First-principles data

M11-L gives TaNbPt<sub>2</sub>Se<sub>6</sub>Te<sub>2</sub> (P3m1, no. 156) (m/n superlattice, m = 1, n = 1) a N(E) within ~0.4 eV of E<sub>F</sub> of 0.365 states/eV per atom.
PBEsol gives BaAg<sub>2</sub>Al (Cmcm, no. 63) a N(E) within ~0.4 eV of E<sub>F</sub> of 0.615 states/eV per atom.
rSCAN gives Nb2C (P-3m1) a N(E) within ~0.4 eV of E<sub>F</sub> of 0.433 states/eV per atom.
LDA gives Pt<sub>3</sub>PdCoNiSi<sub>6</sub> (Pm, no. 6) a N(E) within ~0.4 eV of E<sub>F</sub> of 0.173 states/eV per atom.
vdW-DF-cx predicts that antiperovskite Sc3InN (Pm-3m) has a N(E) within ~0.4 eV of E<sub>F</sub> of 0.465 states/eV per atom.
PBEsol predicts that InCrFBrCl (Pmmm, no. 47) (m/n superlattice, m = 3, n = 3) has a N(E) within ~0.4 eV of E<sub>F</sub> of 0.171 states/eV per atom, a spin polarization around the Fermi energy of 98.44 % and a maximum atom-resolved spin moment of 3.429 μ_B.
LDA predicts that Pt4CoNi (P4/mmm) (1 + 1 superlattice) has a N(E) within ~0.4 eV of E<sub>F</sub> of 1.329 states/eV per atom, a spin polarization around the Fermi energy of -26.37 %, a Voigt–Reuss–Hill shear modulus of 108.1 GPa, an aggregate Young's modulus Y (VRH) of 287.3 GPa, a maximum atom-resolved spin moment of 1.878 μ_B and an orbital contribution to the magnetic moment of the most magnetic element of 0.044 μ_B.
HSE06 predicts that NbWIr6 (P-6m2) (1 + 1 superlattice) has a N(E) within ~0.4 eV of E<sub>F</sub> of 0.362 states/eV per atom.
LDA gives FeCo<sub>4</sub>Pd<sub>3</sub> (I4/mmm, no. 139) a N(E) within ~0.4 eV of E<sub>F</sub> of 1.135 states/eV per atom, a spin polarization around the Fermi energy of -58.58 % and a maximum atom-resolved spin moment of 2.761 μ_B.
LDA predicts that ScInTe<sub>2</sub> (P-6m2, no. 187) (m/n superlattice, m = 2, n = 2) has a N(E) within ~0.4 eV of E<sub>F</sub> of 0.322 states/eV per atom.
r2SCAN gives TaTiIr10 (Pmmm) (1 + 1 superlattice) a N(E) within ~0.4 eV of E<sub>F</sub> of 0.715 states/eV per atom.
WC predicts that Sr<sub>2</sub>LiAgIn<sub>4</sub>Sn<sub>2</sub> (Amm2, no. 38) (m/n superlattice, m = 1, n = 1) has a N(E) within ~0.4 eV of E<sub>F</sub> of 0.256 states/eV per atom.
HSE06 predicts that Nb2NiRu (P4/mmm) (1 + 1 superlattice) has a N(E) within ~0.4 eV of E<sub>F</sub> of 0.693 states/eV per atom.
OFR2 predicts that MgTaAu2 (P4/mmm) has a N(E) within ~0.4 eV of E<sub>F</sub> of 0.538 states/eV per atom.
PBEsol predicts that MnPd<sub>4</sub>Cu<sub>3</sub> (P4/mmm, no. 123) has a N(E) within ~0.4 eV of E<sub>F</sub> of 0.514 states/eV per atom, a spin polarization around the Fermi energy of 12.96 %, a maximum atom-resolved spin moment of 3.821 μ_B, an E<sub>MCA</sub> (positive: easy axis, negative: easy plane) of -0.026 meV per atom, a uniaxial magnetocrystalline anisotropy constant K<sub>u</sub> (positive for easy axis) of -0.310 MJ/m³ and an orbital contribution to the magnetic moment of the most magnetic element of 0.016 μ_B.
optB86b-vdW+SOC predicts that Fe2CoNi4W (P4/mmm) (1 + 1 superlattice) has a N(E) within ~0.4 eV of E<sub>F</sub> of 0.957 states/eV per atom, a maximum atom-resolved spin moment of 2.578 μ_B and a maximum absolute site-resolved orbital moment m<sub>orb</sub> of 0.083 μ_B.
r2SCAN predicts that Fe2CuCo2NiCd2 (P-4m2) has a N(E) within ~0.4 eV of E<sub>F</sub> of 0.509 states/eV per atom, a spin polarization around the Fermi energy of -44.91 % and a maximum atom-resolved spin moment of 3.032 μ_B.
r2SCAN gives SrPtSi<sub>2</sub>Ge (I4mm, no. 107) a N(E) within ~0.4 eV of E<sub>F</sub> of 0.280 states/eV per atom.
HSE06 predicts that Zr<sub>2</sub>SnPt (Amm2, no. 38) (m/n superlattice, m = 3, n = 3) (remark: doubtful: the k-mesh, or the interpolation on it, may be too coarse) has a N(E) within ~0.4 eV of E<sub>F</sub> of 0.463 states/eV per atom.
optB86b-vdW predicts that inverse Heusler Mn<sub>2</sub>CoGe has a N(E) within ~0.4 eV of E<sub>F</sub> of 0.793 states/eV per atom and a maximum atom-resolved spin moment of 2.615 μ_B.
r2SCAN gives BaSrNi<sub>2</sub>Sn<sub>2</sub> (P2<sub>1</sub>/m, no. 11) (m/n superlattice, m = 2, n = 2) a N(E) within ~0.4 eV of E<sub>F</sub> of 0.538 states/eV per atom.
r2SCAN predicts that V<sub>5</sub>Pd (P4/mmm, no. 123) has a N(E) within ~0.4 eV of E<sub>F</sub> of 1.132 states/eV per atom.
TPSS gives Ti3Si (Pmmn) (remark: doubtful: the average over energy may be far from the value at the Fermi level itself, and can even change the other way) a N(E) within ~0.4 eV of E<sub>F</sub> of 0.915 states/eV per atom.
BEEF-vdW predicts that Sc<sub>2</sub>TeSe (R3m, no. 160) has a N(E) within ~0.4 eV of E<sub>F</sub> of 0.508 states/eV per atom.